Simulation summary

* trigonal Sn$_{2}$InPd(11-20) slab (space group #164), 4.5 Å thick layer: GGA-PBEsol average nearest-neighbor distance 2.697 angstrom, slab thickness between the outermost nuclei 2.503 angstrom, shortest interatomic distance 2.683 angstrom
* orthorhombic ZnMgO$_{2}$(010) slab (space group #65), 3.9 Å thick layer: GGA-PBE average nearest-neighbor distance 1.929 angstrom, slab thickness between the outermost nuclei 2.784 angstrom, shortest interatomic distance 1.922 angstrom
* monoclinic TaTiGeSi$_{3}$(100) slab (space group #5), 6.3 Å thick layer: GGA-PBEsol average nearest-neighbor distance 2.562 angstrom, slab thickness between the outermost nuclei 4.503 angstrom, shortest interatomic distance 2.508 angstrom
* RhSi, (010) film, about 9 Å thick, with Co for the outermost Rh: GGA-PBE average nearest-neighbor distance 2.330 angstrom, separation of the outermost nuclei along the surface normal 7.419 angstrom, distance from a substituted site to the nearest host atom in the film 2.188 angstrom
* tetragonal WSi$_{2}$(101) slab, 12.0 Å thick layer: GGA-PBE average nearest-neighbor distance 2.576 angstrom, slab thickness between the outermost nuclei 10.76 angstrom, shortest interatomic distance 2.547 angstrom
* tetragonal CrSi$_{2}$(110) slab (space group #139), 6.5 Å thick layer: GGA-PBEsol (remark: doubtful) average nearest-neighbor distance 2.413 angstrom, slab thickness between the outermost nuclei 4.362 angstrom, shortest interatomic distance 2.384 angstrom
* tetragonal In$_{2}$Zn(101) slab (space group #140), 8.4 Å thick layer: GGA-PBEsol average nearest-neighbor distance 2.796 angstrom, slab thickness between the outermost nuclei 7.114 angstrom, shortest interatomic distance 2.662 angstrom
* fcc Ti(001) slab, 14.2 Å thick layer: GGA-PBEsol average nearest-neighbor distance 2.796 angstrom, slab thickness between the outermost nuclei 11.96 angstrom, shortest interatomic distance 2.748 angstrom